crystal  symmetry  functional  calculated band gap [eV]
triclinic Pt4Se3S  P-1  HSE06  1.05